Calculations on cubic TaKO3 (applied [110]–[001] shear of +2.4%) with r2SCAN0 yield a calculated band gap of 4.53 eV. When TaKO3 (Pm-3m) is measured, the band gap is 3.5 eV (n-type).
Calculations on Ru2Rh (C2/c) with PET-OMat-S (machine-learned potential) yield an energy of formation of 0.01 eV per atom.